First-principles data

Cd8S7Se (Pmm2), neutral Cd interstitial, 32-atom cell; r2SCAN+D3(BJ)-ATM; computed widest gap near the Fermi level: 0.979 eV; computed gap between filled and empty levels: 0.034 eV
Ti2HgCl4 (P-1), Br substituting for Cl (site 2 of 2), 1 in 16; DFT (LDA); computed widest gap near the Fermi level: 0.200 eV; computed gap between filled and empty levels: 0.200 eV